Computed values

| compound | system | theory | remark | E_mix (reference: TiSe2 and ZrSe2 sheets of the same type) [meV per atom] |
|---|---|---|---|---|
| ZrTiSe4 | sheet | DFT (PBEsol) | doubtful: the cell and its end members may not have kept one structure | 19.82 |